Si(C$_6$H$_5$)(OH)$_2$-OSiH$_3$ + HF Si-O bond-cleavage step in water, on a cluster model of a low-κ film or silane monolayer, 3 further explicit waters, etchant at 1 mol/L, associative path | ωB97M-V/C-PCM//B3LYP-D4 (remark: this method missed its lab check) | maximum Gibbs energy rise from the reactants or any minimum to a later transition state at 25 °C: 62.2 kJ mol⁻¹ | log10 of the Eyring rate constant per bond (s⁻¹) at 25 °C and 1 M etchant: 1.9
aqueous cleavage of the Si-Cl bond of Si(SiH3)3-Cl (a cluster model of silicon after a halogen's etch) by water (helped by F⁻), 3 further explicit waters, etchant at 1 mol/L, direct path with no adduct | ωB97M-V/C-PCM//B3LYP-D4 (remark: this method missed its lab check; another of the molecules may react from a side branch more easily; rough, as its top isn't a saddle) | maximum Gibbs energy rise from the reactants or any minimum to a later transition state at 25 °C: 36.0 kJ mol⁻¹ | log10 of the Eyring rate constant per bond (s⁻¹) at 25 °C and 1 M etchant: 6.5
the aqueous cleavage of the Ge-Si bond of Ge(SiH3)2(OH)-SiH3 (a cluster model of SiGe) by OH⁻ with N(CH3)4⁺, 3 further explicit waters, etchant at 1 mol/L, its parts already together, associative path | ωB97M-V/C-PCM//B3LYP-D4 (remark: this method missed its lab check; ωB97M-V's barriers for Ge and SiGe are far above those from measured etch rates) | maximum Gibbs energy rise from the reactants or any minimum to a later transition state at 25 °C: 82.1 kJ mol⁻¹ | log10 k (Eyring, per bond, k in s⁻¹, 25 °C, 1 M preassociated etchant): -1.6
Si–Si bond cleavage in the silicon cluster model SiH$_3$-SiH$_3$ by NH$_3$ in water, 3 further explicit waters, etchant at 1 mol/L, an alternative to the lowest path found, direct path with no adduct | ωB97M-V/SMD//B3LYP-D4 (remark: this method missed its lab check; rough, as a constrained structure stands in for a saddle) | maximum Gibbs energy rise from the reactants or any minimum to a later transition state at 25 °C: 143.9 kJ mol⁻¹
the aqueous oxidation of the Si-Ge bond of Si(OH)-Ge at a corner of a ten-atom cage cut from silicon and capped with H, as on a (111) face, with Si elsewhere (a cluster model of SiGe) by H2O2, 3 further explicit waters, etchant at 1 mol/L, multistep oxidation | r2SCAN-D4/SMD//B3LYP-D4 (remark: this method missed its lab check; ωB97M-V's barriers for Ge and SiGe are far above those from measured etch rates) | maximum Gibbs energy rise from the reactants or any minimum to a later transition state at 25 °C: 61.8 kJ mol⁻¹ | log10 of the Eyring rate constant per bond (s⁻¹) at 25 °C and 1 M etchant: 2.0
aqueous Si-O scission with OH⁻ as the etching species (Si(OSiH$_3$)(OH)$_2$-OSiH$_3$ cluster for SiO$_2$), no further explicit waters, etchant at 1 mol/L, associative path | ωB97M-V/SMD//B3LYP-D4 (remark: this method missed its lab check; with so few waters the barrier may be far off) | maximum Gibbs energy rise from the reactants or any minimum to a later transition state at 25 °C: 55.9 kJ mol⁻¹ | log10 of the Eyring rate constant per bond (s⁻¹) at 25 °C and 1 M etchant: 3.0
wet-etch step in which HF and H$_3$O⁺ in water jointly break the Ti-O bond of the TiO$_2$ cluster model Ti(OH)$_3$-OTi(OH)$_3$, 3 further explicit waters, etchant at 1 mol/L, its parts already together, a path on which the metal first binds the new group | PBE0-D3(BJ)/SMD//B3LYP-D4 (remark: this method missed its lab check; rough, as its top isn't a saddle; the metal has fewer neighbors than in many solids, so may react far more easily than its film; the metal may hold too few waters; ωB97M-V's barriers on metals are below measured ones; forms with a further bridge, which can be much lower, were left out) | maximum Gibbs energy rise from the reactants or any minimum to a later transition state at 25 °C: 54.5 kJ mol⁻¹ | log10 k (Eyring, per bond, k in s⁻¹, 25 °C, 1 M preassociated etchant): 3.3
Si–Si bond rupture in aqueous medium with HF$_2$⁻ as the etching species (silicon represented by the cluster SiH$_2$(SiH$_3$)–SiH$_3$), 2 further explicit waters, etchant at 1 mol/L, associative path | ωB97M-V/C-PCM//B3LYP-D4 (remark: this method missed its lab check) | maximum Gibbs energy rise from the reactants or any minimum to a later transition state at 25 °C: 97.2 kJ mol⁻¹ | log10 of the Eyring rate constant per bond (s⁻¹) at 25 °C and 1 M etchant: -4.2
F⁻ attack on a Si(OH)$_2$F-OSi(OH)$_3$ cluster representing SiO$_2$ with Si–O bond rupture in aqueous medium, 4 further explicit waters, etchant at 1 mol/L, associative path | r2SCAN-D4/SMD//B3LYP-D4 (remark: this method missed its lab check) | maximum Gibbs energy rise from the reactants or any minimum to a later transition state at 25 °C: 59.3 kJ mol⁻¹ | log10 of the Eyring rate constant per bond (s⁻¹) at 25 °C and 1 M etchant: 2.4
aqueous cleavage of the Si-O bond of Si(OH)3-OAs(OH)2 (a cluster model of arsenic-doped oxide) by water (helped by NH3), 3 further explicit waters, etchant at 1 mol/L, an alternative to the lowest path found, associative path | ωB97M-V/SMD//B3LYP-D4 (remark: this method missed its lab check) | maximum Gibbs energy rise from the reactants or any minimum to a later transition state at 25 °C: 69.1 kJ mol⁻¹
the aqueous cleavage of the Si-N bond of Si(NHSiH3)(OH)2-NHSiH3 (a cluster model of silicon nitride) by F⁻ with NH4⁺, 3 further explicit waters, etchant at 1 mol/L, its parts already together, associative path | ωB97M-V/SMD//B3LYP-D4 (remark: this method missed its lab check; ωB97M-V's Si-N barriers are far below those from measured etch rates) | maximum Gibbs energy rise from the reactants or any minimum to a later transition state at 25 °C: 41.6 kJ mol⁻¹ | log10 k (Eyring, per bond, k in s⁻¹, 25 °C, 1 M preassociated etchant): 5.5
Si-N cleavage reaction in silicon nitride wet etching by aqueous H$_2$F$_3$⁻ (model cluster Si(NHSiH$_3$)$_2$(NH$_2$)-NH$_2$), 3 further explicit waters, etchant at 1 mol/L, associative path | ωB97M-V/C-PCM//B3LYP-D4 (remark: this method missed its lab check; another path, with a much lower barrier, may be taken instead; a deeper minimum may come first, from which it would be higher; ωB97M-V's Si-N barriers are far below those from measured etch rates) | maximum Gibbs energy rise from the reactants or any minimum to a later transition state at 25 °C: 32.6 kJ mol⁻¹ | log10 of the Eyring rate constant per bond (s⁻¹) at 25 °C and 1 M etchant: 7.1
oxidative attack of aqueous ClO⁻ on the Ge–Si bond of the Ge(SiH$_3$)$_2$(OH)–SiH$_3$ cluster model of SiGe, 3 further explicit waters, etchant at 1 mol/L, an alternative to the lowest path found, one-step oxidation | r2SCAN-D4/SMD//B3LYP-D4 (remark: this method missed its lab check; only the oxidant's O transfer was searched, and its Cl transfer may be much faster; ωB97M-V's barriers for Ge and SiGe are far above those from measured etch rates) | maximum Gibbs energy rise from the reactants or any minimum to a later transition state at 25 °C: 38.7 kJ mol⁻¹
cleavage of the Ti–O bond by HF in water for the Ti(OH)F$_2$-OTi(OH)$_3$ cluster model of TiO$_2$, 3 further explicit waters, etchant at 1 mol/L, a path on which the metal first binds the new group | ωB97M-V/C-PCM//B3LYP-D4 (remark: this method missed its lab check; rough, as its top isn't a saddle; the metal has fewer neighbors than in many solids, so may react far more easily than its film; the metal may hold too few waters; ωB97M-V's barriers on metals are below measured ones; forms with a further bridge, which can be much lower, were left out) | maximum Gibbs energy rise from the reactants or any minimum to a later transition state at 25 °C: 82.0 kJ mol⁻¹ | log10 of the Eyring rate constant per bond (s⁻¹) at 25 °C and 1 M etchant: -1.6
Si-O bond-breaking step in the wet etch of Si(OH)$_3$-OHf(OH)$_3$ (cluster model of Hf silicate) by aqueous F⁻, 3 further explicit waters, etchant at 1 mol/L, associative path | PBE0-D3(BJ)/SMD//B3LYP-D4 (remark: this method missed its lab check; the metal has fewer neighbors than in many solids, so may react far more easily than its film; the metal may hold too few waters; forms with a further bridge, which can be much lower, were left out) | maximum Gibbs energy rise from the reactants or any minimum to a later transition state at 25 °C: 62.1 kJ mol⁻¹ | log10 of the Eyring rate constant per bond (s⁻¹) at 25 °C and 1 M etchant: 1.9
GeF$_3$-NHGe(OH)$_3$ + H$_2$O$_2$ reaction (aq, Ge–N cleavage, O–O retained, cluster model of oxidized Ge nitride surface), 3 further explicit waters, etchant at 1 mol/L, an alternative to the lowest path found, associative path | ωB97M-V/C-PCM//B3LYP-D4 (remark: this method missed its lab check; rough, as a constrained structure stands in for a saddle) | maximum Gibbs energy rise from the reactants or any minimum to a later transition state at 25 °C: 51.1 kJ mol⁻¹
the aqueous cleavage of the Si-O bond of SiH(SiH3)2-OH (a cluster model of silicon) by acid hydrolysis with H3O⁺, 3 further explicit waters, etchant at 1 mol/L, associative path | r2SCAN-D4/SMD//B3LYP-D4 (remark: this method missed its lab check; probably too high, as the hydronium must stay beside the bond) | maximum Gibbs energy rise from the reactants or any minimum to a later transition state at 25 °C: 55.6 kJ mol⁻¹ | log10 of the Eyring rate constant per bond (s⁻¹) at 25 °C and 1 M etchant: 3.1
Ge–Si scission in SiGe by F⁻(aq) with NH$_4$⁺(aq) (cluster model: Ge(SiH$_3$)$_2$(OH)-SiH$_3$), 3 further explicit waters, etchant at 1 mol/L, its parts already together, direct path with no adduct | ωB97M-V/SMD//B3LYP-D4 (remark: this method missed its lab check; rough, as its top isn't a saddle; ωB97M-V's barriers for Ge and SiGe are far above those from measured etch rates) | maximum Gibbs energy rise from the reactants or any minimum to a later transition state at 25 °C: 144.9 kJ mol⁻¹ | log10 k (Eyring, per bond, k in s⁻¹, 25 °C, 1 M preassociated etchant): -12.6
the aqueous cleavage of the Ta-O bond of TaO(OH)2-OTaO(OH)2 (a cluster model of Ta2O5) by F⁻, no further explicit waters, etchant at 1 mol/L, a path on which the metal first binds the new group | PBE0-D3(BJ)/SMD//B3LYP-D4 (remark: this method missed its lab check; the metal has fewer neighbors than in many solids, so may react far more easily than its film; the metal may hold too few waters; with so few waters the barrier may be far off; ωB97M-V's barriers on metals are below measured ones; forms with a further bridge, which can be much lower, were left out) | maximum Gibbs energy rise from the reactants or any minimum to a later transition state at 25 °C: 72.6 kJ mol⁻¹ | log10 of the Eyring rate constant per bond (s⁻¹) at 25 °C and 1 M etchant: 0.1
the aqueous oxidation of the Ge-Si bond of Ge(GeH3)(SiH3)(OH)-SiH3 (a cluster model of SiGe) by peracetic acid, 3 further explicit waters, etchant at 1 mol/L, multistep oxidation | ωB97M-V/C-PCM//B3LYP-D4 (remark: this method missed its lab check; the vibrations don't confirm a saddle; ωB97M-V's barriers for Ge and SiGe are far above those from measured etch rates) | maximum Gibbs energy rise from the reactants or any minimum to a later transition state at 25 °C: 81.4 kJ mol⁻¹ | log10 of the Eyring rate constant per bond (s⁻¹) at 25 °C and 1 M etchant: -1.5
aqueous cleavage of the Si-Si bond of SiF3-SiH2CH3 (a cluster model of carbon-doped silicon) by water, 3 further explicit waters, in pure water, a second alternative to the lowest path found, associative path | ωB97M-V/SMD//B3LYP-D4 (remark: this method missed its lab check; a structure keeps a stray imaginary mode) | maximum Gibbs energy rise from the reactants or any minimum to a later transition state at 25 °C: 139.0 kJ mol⁻¹
aqueous oxidation of the Si-H bond of Si-H at a corner of a ten-atom cage cut from silicon and capped with H, as on a (111) face (a cluster model of silicon) by H2O2 with HF, 3 further explicit waters, etchant at 1 mol/L, its parts already together, one-step oxidation | ωB97M-V/SMD//B3LYP-D4 (remark: this method missed its lab check) | maximum Gibbs energy rise from the reactants or any minimum to a later transition state at 25 °C: 144.7 kJ mol⁻¹ | log10 k (Eyring, per bond, k in s⁻¹, 25 °C, 1 M preassociated etchant): -12.6
Ge–Ge bond rupture on HF$_2$⁻ attack in aqueous medium (germanium represented by the cluster Ge(GeH$_3$)(OH)$_2$–GeH$_3$), 4 further explicit waters, etchant at 1 mol/L, an alternative to the lowest path found, direct path with no adduct | PBE0-D3(BJ)/SMD//B3LYP-D4 (remark: this method missed its lab check; ωB97M-V's barriers for Ge and SiGe are far above those from measured etch rates) | maximum Gibbs energy rise from the reactants or any minimum to a later transition state at 25 °C: 113.0 kJ mol⁻¹
the aqueous oxidation of the Ge-Si bond of Ge(OH)3-SiH3 (a cluster model of SiGe) by peracetic acid, 3 further explicit waters, etchant at 1 mol/L, an alternative to the lowest path found, multistep oxidation | ωB97M-V/SMD//B3LYP-D4 (remark: this method missed its lab check; ωB97M-V's barriers for Ge and SiGe are far above those from measured etch rates) | maximum Gibbs energy rise from the reactants or any minimum to a later transition state at 25 °C: 68.2 kJ mol⁻¹